Computed values

r²SCAN+SOC gives AgAu2 [No. 12] a density of states within about 0.2 eV of the Fermi level of 0.265 states/eV per atom.